First-principles data

compound & space group & theory & result \\
\hline
TiCoPtCu intermetallic & Pmmm & r2SCAN & field gradient Vzz (Ti) -1.34 ×10²¹ V/m²; field gradient's asymmetry (Ti) 0.87; quadrupole coupling size (Ti) 8.00 MHz; highest NQR line (Ti) 1.57 MHz; field gradient Vzz (Co) -3.24 ×10²¹ V/m²; field gradient's asymmetry (Co) 0.64 \\
AcCrO3 & Pm-3m & r2SCAN+U & electron density of states mass 4.3 m_e; effective density of conduction states at 300 K 2.2e+20 per cm³; distance to the next conduction band of its spin 0.00 eV; hole mass 3.8 m_e; hole density of states mass 15 m_e; effective density of valence states at 300 K 1.5e+21 per cm³ \\
francium rubidium iodide FrRb3I4 & Cmmm & HSE06 & computed least direct gap 4.77 eV; computed band gap with spin-orbit coupling 4.41 eV; computed least direct gap with spin-orbit coupling 4.41 eV \\
LaCo2Sn2 & C2/m & r2SCAN & mean Bader basin volume (La) 22.8 Å³; mean Bader basin volume (Co) 16.9 Å³; mean Bader basin volume (Sn) 24.4 Å³ \\
rubidium cerium indium selenide Rb3Ce2InSe6 & C2/m & HSE06 & computed least direct gap 2.34 eV \\
Na4CaFe4(PO4)6 & C2 & r2SCAN+U & mean Bader charge (Na) 0.90 e; mean Bader charge (Ca) 1.65 e; mean Bader charge (Fe) 2.03 e; mean Bader charge (P) 3.88 e; mean Bader charge (O) -1.53 e \\
LiTl(CO3)2 & R-3 & r2SCAN & distance to the next valence band 0.03 eV \\
YBi2NiO6 & R3 & HSE06 & computed least direct gap 1.24 eV; computed band gap with spin-orbit coupling 1.11 eV \\